Calculated properties

CsCuHfTe2S (space group Cmcm, no. 63)
functional: r2SCAN+rVV10
avg. Bader charge (Cs): 0.77 e
avg. Bader charge (Cu): 0.32 e
avg. Bader charge (Hf): 1.97 e
avg. Bader charge (Te): -0.95 e
avg. Bader charge (S): -1.16 e

EuNi5P3 (space group Cmcm)
functional: DFT (r2SCAN)
avg. Bader charge (Eu): 1.40 e
avg. Bader charge (Ni): 0.08 e
avg. Bader charge (P): -0.61 e

L21 Ru2CrGe
functional: DFT (r2SCAN)
avg. Bader charge (Ru): -0.59 e
avg. Bader charge (Cr): 0.95 e
avg. Bader charge (Ge): 0.23 e

Sc3Rh4Ga2 (space group P-3m1, no. 164)
functional: DFT (r2SCAN)
avg. Bader charge (Sc): 1.49 e
avg. Bader charge (Rh): -1.17 e
avg. Bader charge (Ga): 0.11 e

BiPdF6 (space group Fm-3m, no. 225)
functional: DFT (r2SCAN)
avg. Bader charge (Bi): 2.40 e
avg. Bader charge (Pd): 1.63 e
avg. Bader charge (F): -0.67 e

Mg5MnAg6 (space group Immm, no. 71)
functional: DFT (r2SCAN)
avg. Bader charge (Mg): 1.56 e
avg. Bader charge (Mn): 0.61 e
avg. Bader charge (Ag): -1.40 e

Ca3Ga2Ge3 (space group Cmcm, no. 63)
functional: DFT (r2SCAN)
avg. Bader charge (Ca): 1.36 e
avg. Bader charge (Ga): -0.50 e
avg. Bader charge (Ge): -1.03 e

Ca2Ag4Al5 (space group Immm)
functional: DFT (r2SCAN)
avg. Bader charge (Ca): 1.39 e
avg. Bader charge (Ag): -1.26 e
avg. Bader charge (Al): 0.45 e

C8H15B9O2Ru (space group P21)
functional: r2SCAN+rVV10
avg. Bader charge (Ru): 0.77 e
avg. Bader charge (H): -0.33 e
avg. Bader charge (B): 0.79 e
avg. Bader charge (C): -0.07 e
avg. Bader charge (O): -1.18 e

Mg6CrO8 (space group Fm-3m, no. 225)
functional: r2SCAN+U
avg. Bader charge (Mg): 1.75 e
avg. Bader charge (Cr): 2.04 e
avg. Bader charge (O): -1.57 e

La2Pd3AuSi4 (space group P-4m2)
functional: DFT (r2SCAN)
avg. Bader charge (La): 1.59 e
avg. Bader charge (Pd): -1.01 e
avg. Bader charge (Au): -1.01 e
avg. Bader charge (Si): 0.22 e

FrBi5S8 (space group C2/m, no. 12)
functional: r2SCAN+rVV10
avg. Bader charge (Fr): 0.86 e
avg. Bader charge (Bi): 1.36 e
avg. Bader charge (S): -0.96 e

NpO2F2 (space group R-3m)
functional: r2SCAN+rVV10
avg. Bader charge (Np): 3.03 e
avg. Bader charge (O): -0.78 e
avg. Bader charge (F): -0.73 e

Rh4Sn3Si (space group Pm)
functional: DFT (r2SCAN)
avg. Bader charge (Rh): -0.70 e
avg. Bader charge (Sn): 0.69 e
avg. Bader charge (Si): 0.72 e

SrSn2GeBr8 (space group P2/m, no. 10)
functional: r2SCAN+rVV10
avg. Bader charge (Sr): 1.59 e
avg. Bader charge (Sn): 1.22 e
avg. Bader charge (Ge): 1.03 e
avg. Bader charge (Br): -0.63 e

TiNb3C2As2 (space group P3m1)
functional: DFT (r2SCAN)
avg. Bader charge (Ti): 1.58 e
avg. Bader charge (Nb): 1.50 e
avg. Bader charge (C): -1.90 e
avg. Bader charge (As): -1.14 e

BaGaNbO5 (space group C2/c, no. 15)
functional: DFT (r2SCAN)
avg. Bader charge (Ba): 1.62 e
avg. Bader charge (Ga): 1.93 e
avg. Bader charge (Nb): 2.91 e
avg. Bader charge (O): -1.29 e

ZrCu2Zn20 (space group Fd-3m, no. 227)
functional: DFT (r2SCAN)
avg. Bader charge (Zr): 1.38 e
avg. Bader charge (Cu): -0.32 e
avg. Bader charge (Zn): -0.04 e

Li3AlGeO5 (space group Pna2_1, no. 33)
functional: DFT (r2SCAN)
avg. Bader charge (Li): 0.90 e
avg. Bader charge (Al): 2.56 e
avg. Bader charge (Ge): 2.43 e
avg. Bader charge (O): -1.54 e

CsAlPo2 (space group C2/c, no. 15)
functional: r2SCAN+rVV10
avg. Bader charge (Cs): 0.77 e
avg. Bader charge (Al): 1.80 e
avg. Bader charge (Po): -1.29 e

Sr10N5Br4Cl (space group R-3m)
functional: DFT (r2SCAN)
avg. Bader charge (Sr): 1.43 e
avg. Bader charge (N): -2.02 e
avg. Bader charge (Br): -0.85 e
avg. Bader charge (Cl): -0.87 e

InAl11O17 (space group P63/mmc)
functional: DFT (r2SCAN)
avg. Bader charge (In): 0.86 e
avg. Bader charge (Al): 2.58 e
avg. Bader charge (O): -1.72 e

C9H8N2O6 (space group P-1, no. 2)
functional: r2SCAN+rVV10
avg. Bader charge (C): 0.50 e
avg. Bader charge (H): 0.29 e
avg. Bader charge (O): -0.98 e
avg. Bader charge (N): -0.46 e

Sr2ScSnO6 (space group Fm-3m, no. 225)
functional: DFT (r2SCAN)
avg. Bader charge (Sr): 1.65 e
avg. Bader charge (Sc): 2.09 e
avg. Bader charge (Sn): 2.59 e
avg. Bader charge (O): -1.33 e

Ba4Sr3Ca (space group C2/m, no. 12)
functional: DFT (r2SCAN)
avg. Bader charge (Ba): 0.27 e
avg. Bader charge (Sr): -0.01 e
avg. Bader charge (Ca): -1.04 e

Ba2Al7Sn (space group P-4m2)
functional: DFT (r2SCAN)
avg. Bader charge (Ba): 1.18 e
avg. Bader charge (Al): -0.16 e
avg. Bader charge (Sn): -1.23 e

MnCu5In2 (space group P4/mmm, no. 123)
functional: DFT (r2SCAN)
avg. Bader charge (Mn): 0.60 e
avg. Bader charge (Cu): -0.22 e
avg. Bader charge (In): 0.24 e

bcc La
functional: DFT (r2SCAN)
avg. Bader charge (La): 0.00 e

Ni6InSi (space group P4/mmm, no. 123)
functional: DFT (r2SCAN)
avg. Bader charge (Ni): -0.17 e
avg. Bader charge (In): 0.55 e
avg. Bader charge (Si): 0.46 e

Y3NiRh2 (space group P4/mmm)
functional: DFT (r2SCAN)
avg. Bader charge (Y): 1.57 e
avg. Bader charge (Ni): -1.43 e
avg. Bader charge (Rh): -1.65 e

CaPdCuGe2 (space group I-4m2, no. 119)
functional: DFT (r2SCAN)
avg. Bader charge (Ca): 1.43 e
avg. Bader charge (Pd): -0.67 e
avg. Bader charge (Cu): -0.09 e
avg. Bader charge (Ge): -0.34 e

SmOBr (space group P4/nmm, no. 129)
functional: r2SCAN+rVV10
avg. Bader charge (Sm): 2.14 e
avg. Bader charge (O): -1.38 e
avg. Bader charge (Br): -0.76 e